formula & space group & system & functional & theoretical band gap [eV] \\
\hline
(1 0 0)-oriented Rb$_5$Au$_3$O$_2$ surface & Pbam & 11.0 Å thick film & HSE & 1.66 \\